Computed values

compound, space group, case, theory, remark, result
zinc blende CdS, -, "cadmium-site aluminum, chemical potentials referenced to the elemental phases", rev-vdW-DF2 with HSE06 band edges, not checked against measurements, formation energy with Fermi level in mid gap -1.62 eV; most stable charge with Fermi level in mid gap 1 e
"S in the Σ = 5 (310) symmetric tilt boundary of fcc Ir, tilt axis [001]", -, solute coverage 1.07 atoms/nm², RPBE, the same calculation in r2SCAN missed its lab check, segregation energy from its most stable site in bulk Ir (negative if bound) (most stable site) -1.80 eV
"freestanding (001)-oriented HfO2 thin film 6 cation layers thick, cut from the ferroelectric orthorhombic Pca2_1 phase", -, "polar axis along c, 2 H2O adsorbed on each surface and 1 H⁺ transferred from the positive to the negative surface per 26 Å² cell", HSE06 on r2SCAN+rVV10 geometries, not checked against measurements, "surface energy (mean of both faces, relative to the crystal and free H2O at 0 K) -0.10 J/m²; energy relative to the bulk monoclinic (P21/c) phase and free H2O at 0 K 44.9 meV per cation; energy of the crystal that it was cut from relative to the bulk monoclinic (P21/c) phase 72.4 meV per cation"
α-quartz SiO2, P3221, "C on O's site next to interstitial K, charge +1, C1 symmetry", r2SCAN meta-GGA, -, mean distance from C to 2 Si neighbours (for the defect's C) 1.823 Å; net spin moment 2 μB
Cl at the coincidence interface of Cu(111) with O-terminated α-quartz SiO2(0001), -, "substituting on the most open Cu site, one solute atom per 0.66 nm², matched at 4:1 surface cells, rotated by 0°, SiO2 strained by 2.8% and 2.8%", r2SCAN meta-GGA, "not checked against measurements; an idealized interface, with no sites tried inside the SiO2", segregation energy from a substitutional site in bulk Cu (negative if bound) 0.18 eV
"initially bare amorphous InGaZnO4, after replacing 7.7 O per nm² by 2 F each", -, 1.16 nm² cell, r2SCAN+rVV10, "a rebuilt layer, which a real surface needn't reach; one patch of a glass that a learned potential made", mean Bader charge before the modification (surface Zn bonded to 4 F of the added atoms) 1.30 e; mean Bader charge after the modification (surface Zn bonded to 4 F of the added atoms) 1.50 e; mean length of the intact back bonds to O before the modification (surface Zn bonded to 4 F of the added atoms) 1.951 Å; mean length of the intact back bonds to O after the modification (surface Zn bonded to 4 F of the added atoms) 2.099 Å
CH3CH(CH3)OH on the (110) surface of molybdenum, -, -, rev-vdW-DF2, this method missed its lab check, "adsorption energy (negative if bound) -1.03 eV; formation energy (against CH4(g), H2O(g) and H2(g)) 1.11 eV"
the aqueous cleavage of the Ge-O bond of GeCl(OH)2-OGeH3 (a cluster model of GeO2) by water, -, "3 further explicit waters, in pure water, associative path", LC-ωPBE-D3(BJ)/SMD//B3LYP-D4, "this method missed its lab check; in ωB97M-V/SMD it lies below a neighboring minimum, so is no barrier from that side", "Gibbs energy of the second transition state relative to the separated reactants (H transfer, 25 °C) 22.5 kJ/mol; Gibbs energy of the third transition state relative to the separated reactants (H transfer, 25 °C) 14.2 kJ/mol"
"Hf0.5Zr0.5O2:(Al,Ta) in the polar Pca2₁ phase, on 12.5% and 12.5% of cation sites respectively", -, "unstressed, one Hf12Zr12Al4Ta4O64 special quasi-random structure, single-domain, long axis labelled 1, positive 3 along the polarization relative to the fluorite parent phase", DFT-LDA, "not checked against measurements; uncertain, as one strain is very soft", piezoelectric constant d31 -5.1 pm/V; piezoelectric constant d32 -1.5 pm/V; piezoelectric constant d15 -3.1 pm/V; piezoelectric constant d24 15.9 pm/V
"dissociative (e,2e) reaction of gas-phase AsO(OH)2 leading to neutral As(OH)2 and the O⁺ ion", -, -, B2GP-PLYP-D3(BJ)//ωB97X-D3(BJ), not checked against measurements, thermochemical threshold energy at 0 K 17.12 eV
amorphous 1:3:6 indium-gallium-zinc oxide, -, "Zn atom (neighbours O at 1.90, 1.93, 1.99 and 2.17 Å; nearest metal Zn at 3.04 Å; 4.34 Å from the defect) at an O vacancy (charge +1; the missing O was bonded to 2 Ga and 1 Zn; nearest metals Ga at 1.8 Å, Zn at 2.2 Å, Ga at 2.3 Å, Zn at 3.1 Å and Ga at 3.1 Å)", HSE06 on r2SCAN geometries, not checked against measurements; a learned potential made the glass; it may ionize in a larger cell; the isotropic part lacks core polarization; this form is never the stable one in HSE06, isotropic ⁶⁷Zn hyperfine coupling 14.1 MHz; principal ⁶⁷Zn hyperfine value (smallest in size) 13.4 MHz; principal ⁶⁷Zn hyperfine value (middle in size) 13.8 MHz; principal ⁶⁷Zn hyperfine value (largest in size) 15.2 MHz
Si dangling bond (backed by two Si and one O) with added F near the interface of HfO2/SiO2 on Si(001), -, "0.5 Å inside the Si from interface 4, where its bottom (001) surface meets SiO2", HISS, one site in one model; shallow levels aren't counted; a lower structure may be missing, stable charge across the gap of Si 0.00 e
gaseous CF3O, -, name: trifluoromethoxy radical, B2GP-PLYP-D3(BJ)//ωB97X-D3(BJ), not checked against measurements, vertical ionization energy 13.89 eV; vertical electron affinity 3.54 eV; anion vertical detachment energy 5.55 eV
amorphous Si4O5N2 network, -, "one He atom, deepest energy well in a single cell, centered 2.94 Å from the closest atom of the undisturbed matrix, with a closest contact of 2.94 Å between He and O", PBE0-D3(BJ) on r2SCAN+rVV10 geometries, not checked against measurements; a learned potential made the glass, "solution energy (from the free gas, negative if bound) -0.05 eV"
monoclinic ZrO2, P21/c, "Fe on Zr's site, charge 0, spin 2, about C1 symmetry, nucleus: O with 1 Fe at 1.88 Å and 2 Zr at 2.10 Å, 1.88 Å from the atom with the most spin", HSE06 hybrid DFT, the ground state is unsure, net p spin on the atom (in its PAW sphere) -0.045 electrons
gas-phase dissociative electron attachment e⁻ + CF3CH=CHF → CF3 + CHF=CH⁻, -, "parent molecule: (E)-1,3,3,3-tetrafluoropropene", ωB97M-V//ωB97X-D3(BJ), not checked against measurements, thermochemical threshold energy at 0 K 3.27 eV